Simulation summary

Task: estimate the r2SCAN+rVV10 result for a surface Zn atom (bonded to 3 O, and to F of the adsorbate; 1.4 Å below the adsorbate-free surface's top heavy atom) beside reacted ClF3 (split into ClF2 (on O and Zn) and F (on Zn)) on hydroxylated (0001) slab of wurtzite ZnO (bridging OH: 5.6 nm⁻²) (coverage = 0.92/nm2) (remark: the slab has an unscreened polarization field; other products may be lower).
Answer: length of the shortest zinc–oxygen bond 1.93 angstrom, maximum bond distance r_max(Zn–O) 1.97 angstrom and Zn(surface)-F(adsorbate) bond distance 2.05 angstrom